Crystal	System	Functional	Remark	Electrostatic potential step at s = 4.58 Å (vacuum above minus below) [V]
AlGaS$_2$Se in a single α-In$_2$Se$_3$-type layer with bottom-up stacking S, Al, Se, Ga, S	polar structure (tetrahedral metal below), homogeneous reversal with the lattice fixed, starting from tetrahedral metal below and octahedral above, s is the all-atom path length	r2SCAN+rVV10	not checked against measurements	1.83